CF3C(O)2CHC(CF3)O adsorbed on the Ir(100) surface by rev-vdW-DF2 → d(O_ads–Ir_surf), shortest 2.00 Å, d(C_ads–Ir_surf), shortest 2.07 Å, d_max(O-C) within the adsorbate 1.46 Å, max. C-C bond length (adsorbate) 1.57 Å, d_max(C-F) within the adsorbate 1.35 Å